First-principles data

* ScAl2CNO in R-3m, point defect Cl_O, 1 in every 8 substituted: r²SCAN substitution energy E_sub 5.30 eV
* Cd5Zn3S7Se in P3m1, I substituting for S (site 5 of 7), 1 in 21: r²SCAN substitution energy E_sub 1.77 eV
* CaRuO3 in P6_322, point defect Na_Ca, 1 in every 6 substituted: AM05 (remark: doubtful: it includes the strain energy of another functional's geometry) substitution energy E_sub 3.20 eV
* cubic In2Ge2O7, point defect Co_In, 1 in every 8 substituted: r²SCAN substitution energy E_sub 2.86 eV
* monoclinic Pt3Si, point defect Pb_Si, 1 in every 8 substituted: r2SCAN+rVV10 substitution energy E_sub 2.60 eV
* Ni2In-type MnCoGe, point defect Zn_Mn, 1 in every 12 substituted: PET-OMat-S (machine-learned potential) substitution energy E_sub 0.65 eV
* Ti3NbC2N2 in R3m, point defect S_C (next to 6 Ti), 1 in every 8 substituted: BEEF-vdW (remark: doubtful: it includes the strain energy of another functional's geometry) substitution energy E_sub 0.12 eV
* TiMo3Se2Te6 in P3m1, S substituting for Te (site 1 of 6), 1 in 18: r²SCAN (remark: doubtful: it includes the strain energy of another functional's geometry) substitution energy E_sub -0.92 eV